Calculated properties

We ran v2-sregTM on Al8AgNi6Pt (Cmmm) and found that its density of states within about 0.4 eV of the Fermi energy is 0.395 states/eV per atom.
When the Zr4BTe4(010) surface (C2/m) (5.6 Å film) is calculated with hybrid DFT (HSE06), the electron work function is 4.05 eV.
We ran hybrid DFT (HSE06) on a film with its surfaces parallel to the (11-20) planes of MoTiC (about 8 Å thick, with Zr for the outermost Ti) and found that its electron work function is 3.04 eV.
When Bi-site Sb (SbBi) in BiCu3S4 (Pmn21) (1 in 4) is calculated with DFT (r2SCAN), the energy of substitution is -0.06 eV.
We ran r2SCAN+SOC on GaCu3Hf2 (Fmmm) (remark: doubtful: it includes the strain energy of another functional's geometry) and found that its formation energy per atom is -0.25 eV atom⁻¹.
We ran SCAN+rVV10 on the V2TiBaO8(110) surface (C2/m) (14.1 Å film) and found that its EA is 3.94 eV.
When the (110) surface of Fe4GaAl5 (P4/mmm) (4.1 Å film) is calculated with PBEsol+DMFT, the largest lasting magnetic moment of any d shell in the paramagnetic regime is 1.671 Bohr magnetons, the largest unscreened (instantaneous) d-shell local moment is 2.249 Bohr magnetons and the quasiparticle mass enhancement 1/Z is 3.940.
When the PtPdSb2(10-10) surface (P-3m1) (7.1 Å film) is calculated with DFT (PBEsol), the density of states within about 0.2 eV of the Fermi energy is 0.670 states/eV per atom.
We ran PBEsol+DMFT on A-site-ordered spinel Cr4InCuS8 and found that its largest lasting magnetic moment of any d shell in the paramagnetic regime is 3.142 Bohr magnetons and its largest unscreened (instantaneous) d-shell local moment is 3.345 Bohr magnetons.
We ran DFT (PBEsol) on the Pd3Co5(11-20) surface (P3m1) (6.5 Å film) and found that its surface energy per unit area is 2.26 J m-2.
When BaSrYTaO6 (I-4) is calculated with DFT (r2SCAN) (remark: doubtful: the cell and its end members may not have kept one structure), the enthalpy of mixing ΔH_mix from the I4/m end members Ba2YTaO6 and Sr2YTaO6 is 6.274 meV per atom.
We ran BEEF-vdW on Au8Ag3In2 (Cmmm) (remark: doubtful) and found that its density of states within about 0.4 eV of the Fermi energy is 0.318 states/eV per atom.